Ti2GaAl (P4/mmm), (221) surface / r2SCAN / work function 4.0 eV
In7Pt2Zr (I4/mmm), (105)-oriented surface / r2SCAN / surface energy 0.9 J/m2
Ca7Ni12ReO32 (Cm) / r2SCAN+U (remark: the magnetic order is undecided) / net magnetic moment 0.1 μB/atom
Al2Zn3Te6 (R3) / r2SCAN+rVV10 / shear modulus 22 GPa / Young's modulus 55 GPa